Computed values

- FeCuN (P4/nmm), at 12 GPa: DFT-LDA DOS near EF (about ±0.2 eV) 1.052 states/eV per atom, spin polarisation in the vicinity of the Fermi level -43.31 %, maximum local spin moment 1.759 μ_B
- Al2CTe (P-4m2): DFT (r2SCAN) DOS near EF (about ±0.2 eV) 0.158 states/eV per atom, ⟨vF⟩ 3.686 10⁵ m/s
- FeAlGe (P4/nmm), +2.25% shear strain between [110] and [001]: hybrid DFT (HSE06) DOS near EF (about ±0.2 eV) 0.307 states/eV per atom, energy difference ΔE with respect to the unstrained lattice 1.538 meV per atom, shear stress τ 1.556 GPa
- Mg2Ni3Si Laves phase: r2SCAN+rVV10 DOS near EF (about ±0.2 eV) 0.376 states/eV per atom
- TaNb2S2Se4 (P3m1, No. 156): optB88-vdW DOS near EF (about ±0.2 eV) 0.630 states/eV per atom
- Sn5GeSi3C (Cm, No. 8), -4.5% (001) biaxial strain: DFT-LDA DOS near EF (about ±0.2 eV) 0.092 states/eV per atom, energy difference ΔE with respect to the unstrained lattice 42.05 meV per atom, mean in-plane stress (negative in compression) -6.400 GPa
- TiTaNb2 (F-43m, No. 216): DFT-LDA DOS near EF (about ±0.2 eV) 1.826 states/eV per atom, ⟨vF⟩ 4.075 10⁵ m/s
- MnAu2Ga (Fm-3m, No. 225), under uniaxial strain of -1.2% in the [110] direction: DFT (PBEsol) DOS near EF (about ±0.2 eV) 0.402 states/eV per atom, ⟨vF⟩ 7.829 10⁵ m/s, spin polarisation in the vicinity of the Fermi level -18.67 %, maximum local spin moment 3.838 μ_B